Calculated properties

The etch step (*Si)(*SiH)SiF2 + H2O(g) → (*SiH)SiF2(OH) + *SiH (H2O breaking the Si-Si back bond; once the site has reacted with 1 HF) on Si(110):H (1 H per top Si) (1.25 nm² supercell) was studied in transition-state theory on r²SCAN+rVV10 (remark: this method missed its lab check on barriers; a higher saddle may lie on the way), where its log₁₀[r(1 Torr, 25 °C)/s⁻¹] for reaction from the gas phase (r per free site) equals -8.7, its log₁₀[r(1 Torr, 250 °C)/s⁻¹] for reaction from the gas phase (r per free site) equals -4.1, its log₁₀[r(1 Torr, 600 °C)/s⁻¹] for reaction from the gas phase (r per free site) equals -1.6, its log10 k (k in s⁻¹, reaction from the adsorbed state, 25 °C) equals -3.2 and its log10 k (k in s⁻¹, reaction from the adsorbed state, 250 °C) equals 2.7.
The etch step Cl2(g) → Cl (held as an anion, near the surface but with no covalent bond to it) + Cl (on 1 S) (Cl2 breaking its Cl-Cl bond) on monolayer WS2 (surface unit cell of 1.39 nm²) was studied in transition-state theory on RPBE//r²SCAN+rVV10 (remark: not checked against measurements), where its log10 of the rate of passing over the activation barrier in s⁻¹ per available site, gas reactant at 1 Torr, 25 °C equals -28.6, its log10 of the rate of passing over the activation barrier in s⁻¹ per available site, gas reactant at 1 Torr, 250 °C equals -15.2 and its log10 of the rate of passing over the activation barrier in s⁻¹ per available site, gas reactant at 1 Torr, 600 °C equals -7.9.
The etch step (*O)3Si(OH) + HBr(g) → (*O)3SiBr + H2O(g) (HBr replacing OH) on hydroxylated α-cristobalite SiO₂(101) with 4.9 single silanols per nm² (surface unit cell of 1.63 nm²) was studied in transition-state theory on HSE06-D3(BJ)//r²SCAN+rVV10 (remark: r2SCAN+rVV10 missed its lab check on barriers), where its log10 of the rate of passing over the activation barrier in s⁻¹ per available site, gas reactant at 1 Torr, 25 °C equals -9.8, its log10 of the rate of passing over the activation barrier in s⁻¹ per available site, gas reactant at 1 Torr, 250 °C equals -4.6, its log10 of the rate of passing over the activation barrier in s⁻¹ per available site, gas reactant at 1 Torr, 600 °C equals -1.7, its log10 of the surface reaction rate constant in s⁻¹ at 25 °C, from the adsorbed state equals -6.1, its log10 of the surface reaction rate constant in s⁻¹ at 250 °C, from the adsorbed state equals 2.0 and its log10 of the surface reaction rate constant in s⁻¹ at 600 °C, from the adsorbed state equals 6.2.
Within transition-state theory on RPBE//r²SCAN+rVV10, the etch step HF(g) → F (on 1 Ir) + H (on 1 Ir) (HF breaking its H-F bond) on bare Ir(111) (1.02 nm² cell) (remark: not checked against measurements) is found to have a log10 of the rate of passing over the activation barrier in s⁻¹ per available site, gas reactant at 1 Torr, 25 °C of -8.9, a log10 of the rate of passing over the activation barrier in s⁻¹ per available site, gas reactant at 1 Torr, 250 °C of -3.8 and a log10 of the rate of passing over the activation barrier in s⁻¹ per available site, gas reactant at 1 Torr, 600 °C of -1.0.
Within transition-state theory on RPBE//r²SCAN+rVV10, the etch step CF3I(g) → CF3 (on 1 Hf and 1 O) + I (on 1 Hf) (CF3I breaking its C-I bond) on bare amorphous HfO2 (1.19 nm² cell) (remark: not checked against measurements; one patch of a glass that a learned potential made) is found to have a log10 of the rate of passing over the activation barrier in s⁻¹ per available site, gas reactant at 1 Torr, 250 °C of -17.6 and a log10 of the rate of passing over the activation barrier in s⁻¹ per available site, gas reactant at 1 Torr, 600 °C of -9.9.
The reaction OH* + EtSH → SEt* + H2O (surface group's replacement) on hydroxylated anatase TiO₂(001) surface with a terminal OH density of 4.7 nm⁻² (surface cell area 1.28 nm²) was studied in transition-state theory on ωB97M-V//r²SCAN+rVV10 (remark: not checked against measurements; the barrier may be largely the molecule's release from another site; the products lie above the transition state), where its log10 of the gas-surface reaction rate in s⁻¹ per free site at a reactant gas pressure of 1 Torr and 100 °C equals -3.5, its log10 of the gas-surface reaction rate in s⁻¹ per free site at a reactant gas pressure of 1 Torr and 200 °C equals -2.6, its log10 of the gas-surface reaction rate in s⁻¹ per free site at a reactant gas pressure of 1 Torr and 300 °C equals -1.9, its log10 of the gas-surface reaction rate in s⁻¹ per free site at a reactant gas pressure of 1 Torr and 400 °C equals -1.5, its log10 of the surface reaction rate constant in s⁻¹, starting from the adsorbed state, at 100 °C equals 0.9 and its log10 of the surface reaction rate constant in s⁻¹, starting from the adsorbed state, at 200 °C equals 3.4.
Within transition-state theory on RPBE//r²SCAN+rVV10, the etch step (*Ge)GeCl3 + H(g) → *Ge• + GeHCl3(g) (H• breaking the last Ge-Ge back bond; once the site has reacted with 2 Cl2) on Ge(100)-(2×1) passivated with one Cl per dimer atom (two per dimer) (surface unit cell of 1.28 nm²) (remark: r2SCAN+rVV10 missed its lab check on barriers; includes the strain of a crowded layer; semilocal DFT tends to lower or remove radicals' barriers) is found to have a log10 of the rate of passing over the activation barrier in s⁻¹ per available site, gas reactant at 1 Torr, 25 °C of -2.3, a log10 of the rate of passing over the activation barrier in s⁻¹ per available site, gas reactant at 1 Torr, 250 °C of 0.9 and a log10 of the rate of passing over the activation barrier in s⁻¹ per available site, gas reactant at 1 Torr, 600 °C of 2.6.
Within transition-state theory on rev-vdW-DF2//r²SCAN+rVV10, the etch step (*Si)2(*SiH)Ge(OH) + H2O(g) → (*Si)2Ge(OH)2 + *SiH2 (H2O breaking the Ge-Si dimer bond) on Si0.5Ge0.5(100)-(2×1), with one H on each dimer atom (at the Ge that starts bonded to O at 1.81, Si at 2.40, Si at 2.42 and Si at 2.46 Å, whose 2.46 Å bond breaks, 1.22 nm² cell) (remark: r2SCAN+rVV10 missed its lab check on barriers; one random arrangement of the alloy) is found to have a log₁₀[r(1 Torr, 25 °C)/s⁻¹] for reaction from the gas phase (r per free site) of -13.5, a log₁₀[r(1 Torr, 250 °C)/s⁻¹] for reaction from the gas phase (r per free site) of -6.7, a log₁₀[r(1 Torr, 600 °C)/s⁻¹] for reaction from the gas phase (r per free site) of -3.0, a log10 k (k in s⁻¹, reaction from the adsorbed state, 25 °C) of -10.9, a log10 k (k in s⁻¹, reaction from the adsorbed state, 250 °C) of -1.2 and a log10 k (k in s⁻¹, reaction from the adsorbed state, 600 °C) of 3.9.
The reaction N2H4(g) → N2H3* + H* (dissociative adsorption; N2H3 goes to the Ga atom and H to the N atom) at two bonded surface atoms (bare Ga and bare N) on bare GaN(11-20) (1.14 nm² surface cell) was studied in transition-state theory on RPBE//r²SCAN+rVV10 (remark: r2SCAN+rVV10 missed its lab check on barriers), where its log10 of the pseudo-first-order rate constant (s⁻¹) for reaction of a free site with the gas at 1 Torr and 700 °C equals 0.6, its log10 of the pseudo-first-order rate constant (s⁻¹) for reaction of a free site with the gas at 1 Torr and 900 °C equals 0.9, its log10 of the pseudo-first-order rate constant (s⁻¹) for reaction of a free site with the gas at 1 Torr and 1100 °C equals 1.1, its base-10 logarithm of the forward reaction rate constant (s⁻¹) from the adsorbed complex at 700 °C equals 7.8, its base-10 logarithm of the forward reaction rate constant (s⁻¹) from the adsorbed complex at 900 °C equals 8.9 and its base-10 logarithm of the forward reaction rate constant (s⁻¹) from the adsorbed complex at 1100 °C equals 9.8.
The reaction AsH3(g) + CH3* → AsH2* + CH4(g) (exchange with a surface group; the molecule's H atom bonds to the surface group's C atom, and the rest of the molecule stays on the surface) at a surface Ga atom at the trench's edge on β2(2×4) reconstruction of otherwise bare GaAs(001) (H on an adjacent As, 2.55 nm² surface cell) was studied in transition-state theory on r²SCAN+rVV10 (remark: not checked against measurements), where its log10 of the gas-surface reaction rate in s⁻¹ per free site at a reactant gas pressure of 1 Torr and 400 °C equals -3.5, its log10 of the gas-surface reaction rate in s⁻¹ per free site at a reactant gas pressure of 1 Torr and 550 °C equals -2.4, its log10 of the gas-surface reaction rate in s⁻¹ per free site at a reactant gas pressure of 1 Torr and 700 °C equals -1.6, its log10 of the surface reaction rate constant in s⁻¹, starting from the adsorbed state, at 400 °C equals 2.1, its log10 of the surface reaction rate constant in s⁻¹, starting from the adsorbed state, at 550 °C equals 3.9 and its log10 of the surface reaction rate constant in s⁻¹, starting from the adsorbed state, at 700 °C equals 5.1.
Within transition-state theory on RPBE//r²SCAN+rVV10, the reaction O-H* + Si2Cl6 → O-Si(SiCl3)Cl2* + HCl (first ligand exchange; SiCl3 = trichlorosilyl) on hydroxylated α-Al₂O₃(0001) surface (15.3 bridging OH nm⁻²) (surface cell area 1.37 nm²) (remark: r2SCAN+rVV10 missed its lab check on barriers) is found to have a log10 of the gas-surface reaction rate in s⁻¹ per free site at a reactant gas pressure of 1 Torr and 100 °C of -18.6, a log10 of the gas-surface reaction rate in s⁻¹ per free site at a reactant gas pressure of 1 Torr and 200 °C of -14.7, a log10 of the gas-surface reaction rate in s⁻¹ per free site at a reactant gas pressure of 1 Torr and 300 °C of -12.1 and a log10 of the gas-surface reaction rate in s⁻¹ per free site at a reactant gas pressure of 1 Torr and 400 °C of -10.3.
The etch step (*N)2(*NH)SiF + HCOOH(g) → (*N)2SiF(OCHO)···*NH2 (HCOOH adding across the Si-N back bond (to *NH)) on β-Si3N4(0001) with 6.0 NH2 and 6.0 NH per nm² (1.50 nm² cell) was studied in transition-state theory on r²SCAN+rVV10 (remark: this method missed its lab check on barriers; a lower path may exist), where its log10 of the rate of passing over the activation barrier in s⁻¹ per available site, gas reactant at 1 Torr, 250 °C equals -3.7, its log10 of the rate of passing over the activation barrier in s⁻¹ per available site, gas reactant at 1 Torr, 600 °C equals -2.0, its log10 of the surface reaction rate constant in s⁻¹ at 25 °C, from the adsorbed state equals -6.6, its log10 of the surface reaction rate constant in s⁻¹ at 250 °C, from the adsorbed state equals 1.2 and its log10 of the surface reaction rate constant in s⁻¹ at 600 °C, from the adsorbed state equals 5.3.